Simulation summary

Pd5Au2O8 in P21/c, (010) face / GGA-PBEsol / work function Φ 5.9 eV
spinel MgCo2O4 / r2SCAN+U+rVV10 / K0 219 GPa
Fe3Sn in Pm-3m, (211) face / r²SCAN / E_surf 1.6 J/m^2
AsTe2 in P21/c / r2SCAN+D4 / K0 19 GPa